formula & space group & system & method & remark & formation energy ΔE_f with the Fermi level at the center of the bandgap [eV] \\
\hline
Ba2O6SrTe & R-3 & barium antisite on the strontium site (BaSr), in the growth regime where the defect forms most readily & r2SCAN with HSE06 band edges & further charges may be stable & 0.43 \\
GaNbO6Sr2 & I4/m & substitutional titanium on the niobium site (TiNb), in the growth regime where the defect forms most readily & r2SCAN with HSE06 band edges & - & -0.24 \\